Relaxed structures from a DFT study of one HCl molecule on free-standing graphene with a six-atom hole (one ring)

They can include metastable forms, forms that only their symmetry keeps from distorting, and reference structures, such as a clean host or a free molecule. Many lattices were held, and may come from another functional. Learned potentials proposed many of the starting structures, and made any amorphous part.

A sheet (66 C, 1 Cl and 1 H atoms), relaxed in r2SCAN+rVV10:
68
Lattice="14.7365 0 0 -7.3683 12.7622 0 0 0 14" pbc="T T F"
C 8.578 5.017 4.75
C 7.353 5.722 4.748
C 9.809 5.729 4.745
C 7.353 7.143 4.74
C 9.812 7.142 4.736
C 8.579 7.847 4.731
C -3.698 7.851 4.746
C 8.577 9.271 4.738
C 7.352 9.893 4.748
C -4.924 9.984 4.747
C 3.669 0.769 4.768
C 6.13 0.764 4.769
C 8.576 0.764 4.769
C 11.037 0.769 4.769
C 2.517 1.518 4.769
C 4.903 1.479 4.769
C 7.353 1.473 4.767
C 9.803 1.48 4.767
C 12.188 1.518 4.769
C 2.445 2.889 4.77
C 4.899 2.893 4.767
C 7.353 2.895 4.763
C 9.807 2.893 4.762
C 12.261 2.89 4.766
C -0.015 2.98 4.77
C -1.24 3.604 4.767
C 1.208 3.603 4.77
C 3.677 3.604 4.768
C 6.13 3.604 4.763
C 8.576 3.604 4.759
C 11.029 3.604 4.761
C -1.242 5.027 4.764
C 1.211 5.027 4.769
C 3.671 5.023 4.766
C 6.128 5.017 4.758
C 11.035 5.024 4.755
C -2.475 5.732 4.758
C -0.016 5.731 4.767
C 2.443 5.732 4.768
C 4.896 5.728 4.761
C -2.473 7.146 4.755
C 2.441 7.145 4.768
C 4.894 7.142 4.76
C -0.016 7.151 4.766
C 6.126 7.846 4.751
C -1.241 7.857 4.762
C 1.209 7.857 4.768
C 3.667 7.85 4.765
C -3.692 9.27 4.751
C -1.239 9.27 4.764
C 1.208 9.27 4.769
C 3.66 9.27 4.767
C 6.129 9.27 4.754
C -2.47 9.981 4.76
C -0.016 9.978 4.768
C 2.438 9.98 4.77
C 4.893 9.984 4.763
C -4.851 11.356 4.756
C -2.465 11.394 4.765
C -0.015 11.401 4.769
C 2.434 11.394 4.771
C 4.821 11.355 4.767
C -3.7 12.104 4.764
C -1.239 12.11 4.769
C 1.208 12.11 4.77
C 3.669 12.104 4.77
Cl 8.695 7.59 7.992
H 8.769 7.568 9.269

A sheet (66 C, 1 Cl and 1 H atoms), relaxed in r2SCAN+rVV10:
68
Lattice="14.7365 0 0 -7.3683 12.7622 0 0 0 14" pbc="T T F"
Cl 13.753 0.611 0
C 3.698 0.712 0
C 6.153 0.713 0
C 8.598 0.717 0
C 11.051 0.729 0
C 4.926 1.427 0
C 7.374 1.424 0
C 9.824 1.436 0
C 2.543 1.452 0
C 12.233 1.459 0
C 2.447 2.82 0
C 4.91 2.841 0
C 7.365 2.848 0
C 9.817 2.848 0
C 12.263 2.848 0
C -0.044 2.855 0
C 1.189 3.511 0
C 3.682 3.545 0
C -1.229 3.55 0
C 6.141 3.555 0
C 8.587 3.558 0
C 11.039 3.554 0
C 1.215 4.949 0
C -1.231 4.974 0
C 3.681 4.967 0
C 6.14 4.969 0
C 8.59 4.971 0
C 11.049 4.975 0
C -2.46 5.681 0
C -0.001 5.67 0
C 2.452 5.67 0
C 4.907 5.681 0
C 7.365 5.677 0
C 9.824 5.68 0
C -2.454 7.094 0
C 0.007 7.095 0
C 2.463 7.093 0
C 4.913 7.099 0
C 7.368 7.099 0.001
C 9.829 7.093 0
C -3.679 7.799 0
C -1.218 7.802 0
C 1.232 7.804 0
C 3.691 7.812 0
C 6.145 7.811 0.001
C 8.597 7.799 0.001
C -3.67 9.219 0
C -1.212 9.216 0
C 1.236 9.22 0
C 3.7 9.244 0
C 6.165 9.232 0.001
C 8.587 9.213 0.001
C -4.905 9.931 0
C -2.444 9.926 0
C 0.012 9.927 0
C 2.468 9.939 0
C 7.383 9.897 0.001
C 4.934 9.981 0.001
H 7.394 10.979 0.001
C -4.814 11.299 0
C -2.435 11.339 0
C 0.011 11.35 0
C 2.46 11.352 0
C 4.89 11.379 0
C -3.666 12.048 0
C -1.211 12.058 0
C 1.233 12.063 0
C 3.696 12.06 0

A sheet (66 C, 1 Cl and 1 H atoms), relaxed in r2SCAN+rVV10:
68
Lattice="14.7365 0 0 -7.3683 12.7622 0 0 0 14" pbc="T T F"
C 12.205 1.463 5.85
C 7.37 9.837 5.85
C 4.836 11.3 5.848
C 3.686 0.714 5.86
C 6.146 0.709 5.866
C 8.593 0.709 5.865
C 11.054 0.714 5.855
C 4.92 1.424 5.864
C 7.37 1.418 5.866
C 9.819 1.424 5.862
C 2.536 1.464 5.857
C 2.461 2.835 5.86
C 4.916 2.838 5.866
C 7.37 2.84 5.867
C 9.824 2.838 5.864
C 12.278 2.834 5.856
C 0.002 2.926 5.853
C -1.223 3.547 5.857
C 1.226 3.549 5.859
C 3.694 3.549 5.864
C 6.146 3.548 5.867
C 8.593 3.548 5.867
C 11.046 3.548 5.862
C -1.225 4.972 5.863
C 1.228 4.973 5.864
C 3.687 4.968 5.866
C 6.145 4.962 5.867
C 8.595 4.962 5.867
C 11.052 4.968 5.865
C -2.458 5.676 5.865
C 0.001 5.675 5.865
C 2.46 5.677 5.866
C 4.913 5.673 5.866
C 7.37 5.667 5.867
C 9.827 5.673 5.866
C -2.455 7.09 5.866
C 0.001 7.096 5.867
C 2.458 7.091 5.866
C 4.911 7.087 5.865
C 7.37 7.088 5.864
C 9.829 7.087 5.865
C -3.681 7.795 5.865
C -1.224 7.801 5.867
C 1.226 7.802 5.867
C 3.684 7.796 5.864
C 6.143 7.791 5.862
C 8.596 7.791 5.862
C -3.675 9.215 5.863
C -1.222 9.215 5.867
C 1.225 9.215 5.867
C 3.677 9.215 5.862
C 6.146 9.216 5.855
C 8.594 9.215 5.856
C -4.907 9.929 5.857
C -2.453 9.925 5.865
C 0.001 9.923 5.867
C 2.455 9.925 5.864
C 4.91 9.93 5.855
C -4.834 11.3 5.853
C -2.448 11.339 5.864
C 0.001 11.345 5.866
C 2.451 11.339 5.862
C -3.683 12.049 5.859
C 3.685 12.049 5.855
C -1.222 12.054 5.866
C 1.225 12.054 5.865
H 0.282 0.188 6.914
Cl -0.001 0 8.152
